Compound, Space group, Theory, Remark, m_e* [m₀]
YSc3Ga2N6, P2/m, r2SCAN+SOC, -, 0.26
CGa4Cl6O, No. 160, HSE06+D3(BJ), -, 0.99
Cs2CaCl2I2, No. 139, r2SCAN+D3(BJ)-ATM+SOC, -, 0.82
ZnSiSbAs, No. 24, GGA-PBEsol, -, 0.05
Sc3AlGeO8, Cm, r²SCAN, doubtful, 0.90
Sn3SiS8, P-4, r²SCAN, -, 0.45
ScLuTe3, No. 36, rVV10, doubtful, 0.69
AgAl2AsSe2, No. 119, GGA-PBEsol, -, 0.13
BaCaAuP, F-43m, GGA-PBEsol, -, 0.13
Ca2MgN6C6O6, No. 148, r²SCAN, doubtful, 2.15
ordered Ba0.5Sr0.5Te, No. 160, MGGAC, -, 0.55
NaBeAs, P4/nmm, r²SCAN, doubtful, 0.37
SrAuSF, No. 129, optB88-vdW, -, 0.28
InGa6P4Sb3, No. 8, r2SCAN+D3(BJ)-ATM, -, 0.29
ordered Sn0.5Si0.5O2, No. 17, r²SCAN, -, 0.65
Zn3Se2Te, No. 119, LDA+SOC, -, 0.07
RbMg4P3, No. 123, r2SCAN+D4, -, 0.39
BaSnTe2, R-3m, DFT-LDA, -, 0.19
CsSeO4, No. 2, r²SCAN, -, 1.69
Al7P2As3Sb2, R3m, PBEsol+D3(BJ), doubtful: the gap is so narrow that the bands may be inverted, 0.33
Ca5Se4Te, I4/m, MN15-L, doubtful, 0.39
BaCd2O3, No. 164, HLE16, -, 0.34
Li4AuBr5, No. 160, GGA-PBEsol, -, 0.35
RbCuSe, No. 194, r²SCAN, -, 0.12
YCuOS, No. 166, DFT-LDA, doubtful, 0.34
ordered ZnTe0.75Se0.25, No. 8, r²SCAN, doubtful: this method may have relaxed the cell to another structure than the given one, 0.36
CoSr2I6, No. 12, r²SCAN, -, 4.23
ordered Cs0.5Na0.5LaO2, No. 187, GGA-PBEsol, -, 0.66
CsCaP, No. 129, GGA-PBEsol, -, 0.52
CuAgWS4, No. 23, vdW-DF3-opt1, doubtful, 0.71
Ba2ZnO2ClBr, I4mm, vdW-DF-C09, -, 0.36
PtSiS, Pca21, r²SCAN, -, 0.27